Computed values

Task: estimate the HSE06 result for Ni migration by the interstitial mechanism in wurtzite GaN [P63mc] (path: the lowest for long-range travel within one plane, charge 0) (remark: not checked against measurements).
Answer: migration barrier E_m 0.91 eV, pressure derivative of the migration barrier, dE_m/dP 0.3 Å3, strain derivative of the migration barrier for biaxial strain in the (001) plane (tensile positive) 57 meV/%, lowest (signed) strain coefficient of the migration energy among orientations, under uniaxial tension along [100] -4 meV/% and highest change in migration barrier per unit tensile strain over all orientations, uniaxial stress along [100] 34 meV/%

Task: estimate the RPBE on r²SCAN geometries result for Ni diffusing interstitially in CoSi2 [Fm-3m] (remark: not checked against measurements).
Answer: E_m (3D) 2.63 eV and transition-state solution energy of Ni, highest saddle, vs. elemental bulk Ni 1.96 eV

Task: estimate the PBEsol on r²SCAN geometries result for vacancy-mediated Cr diffusion in Al3Sc [Pm-3m] (substitutional on the Al site, paired with V_Al) (remark: not checked against measurements; activation energies built on it missed their lab check).
Answer: E_m (3D) 1.29 eV and E_saddle,max (solute hops) − E_min (solute–vacancy pair) 1.29 eV

Q: What does RPBE on r²SCAN geometries give for vacancy-mediated Pt diffusion in TaSi2 [P6222] (substitutional on the Ta site, paired with V_Ta) (remark: not checked against measurements; an upper bound; activation energies built on it missed their lab check)?
A: The E_m along [001] is 5.36 eV, the upper bound on the barrier to 3D long-range migration, E_m is 5.67 eV and the E_saddle,max (solute hops) − E_min (solute–vacancy pair) is 1.67 eV.